Computed values

monoclinic TiNb5C4 (C2/m, No. 12) by r2SCAN → London penetration depth without defects in r2SCAN, with any correction for spin-orbit coupling 75 nm, coherence length without defects in r2SCAN, with any correction for spin-orbit coupling 2489 nm, product of λ and the phonons' mean square energy in r2SCAN, with any correction for spin-orbit coupling 544 meV², logarithmic mean energy of the phonons that couple in r2SCAN, with any correction for spin-orbit coupling 24.5 meV
Nb3Mo2Ru (Cmmm) by r2SCAN → London penetration depth without defects in r2SCAN, with any correction for spin-orbit coupling 44 nm, coherence length without defects in r2SCAN, with any correction for spin-orbit coupling 2320 nm, product of λ and the phonons' mean square energy in r2SCAN, with any correction for spin-orbit coupling 201 meV², logarithmic mean energy of the phonons that couple in r2SCAN, with any correction for spin-orbit coupling 21.3 meV
Ca3Ga4 (Immm) by r2SCAN → London penetration depth without defects in r2SCAN, with any correction for spin-orbit coupling 68 nm, coherence length without defects in r2SCAN, with any correction for spin-orbit coupling 1209 nm, product of λ and the phonons' mean square energy in r2SCAN, with any correction for spin-orbit coupling 104 meV², logarithmic mean energy of the phonons that couple in r2SCAN, with any correction for spin-orbit coupling 11.9 meV
MnP-type RhAs by r2SCAN → London penetration depth without defects in r2SCAN, with any correction for spin-orbit coupling 75 nm, coherence length without defects in r2SCAN, with any correction for spin-orbit coupling 664 nm, product of λ and the phonons' mean square energy in r2SCAN, with any correction for spin-orbit coupling 129 meV², logarithmic mean energy of the phonons that couple 15.3 meV
face-centered cubic Al by r2SCAN → London penetration depth without defects in r2SCAN, with any correction for spin-orbit coupling 19 nm, coherence length without defects in r2SCAN, with any correction for spin-orbit coupling 4927 nm, product of λ and the phonons' mean square energy in r2SCAN, with any correction for spin-orbit coupling 360 meV², logarithmic mean energy of the phonons that couple in r2SCAN, with any correction for spin-orbit coupling 27.0 meV
orthorhombic Zr2TiN (Immm, No. 71) by r2SCAN → London penetration depth without defects in r2SCAN, with any correction for spin-orbit coupling 65 nm, coherence length without defects in r2SCAN, with any correction for spin-orbit coupling 2357 nm, product of λ and the phonons' mean square energy in r2SCAN, with any correction for spin-orbit coupling 260 meV², logarithmic mean energy of the phonons that couple 20.5 meV
orthorhombic Sc4S3 (Cmmm, No. 65) by r2SCAN → London penetration depth without defects in r2SCAN, with any correction for spin-orbit coupling 79 nm, coherence length without defects in r2SCAN, with any correction for spin-orbit coupling 2585 nm, product of λ and the phonons' mean square energy in r2SCAN, with any correction for spin-orbit coupling 220 meV², logarithmic mean energy of the phonons that couple in r2SCAN, with any correction for spin-orbit coupling 20.9 meV, thermodynamic critical field at 0 K 1 mT
hexagonal InZr4N3 (P63/mmc, No. 194) by r2SCAN → London penetration depth without defects in r2SCAN, with any correction for spin-orbit coupling 93 nm, coherence length without defects in r2SCAN, with any correction for spin-orbit coupling 1928 nm, product of λ and the phonons' mean square energy in r2SCAN, with any correction for spin-orbit coupling 513 meV², logarithmic mean energy of the phonons that couple in r2SCAN, with any correction for spin-orbit coupling 27.6 meV